the barium silver antimonide BaAg2Sb2 in P4/nmm was studied in PBEsol+D3(BJ) (remark: doubtful: it includes the strain energy of another functional's geometry), where its formation energy equals -0.5 eV per atom.
Sc4Y2P2As3Sb in Cm was studied in r2SCAN-L (remark: doubtful: it includes the strain energy of another functional's geometry), where its formation energy equals -1.5 eV per atom.
Within hybrid DFT (HSE06), the scandium telluride Sc2Te3 in Fddd is found to have a formation energy of -1.5 eV per atom.
Within hybrid DFT (HSE06), intermetallic Ta4MnNb5Ni2 in C2/m is found to have a formation energy of 0.2 eV per atom.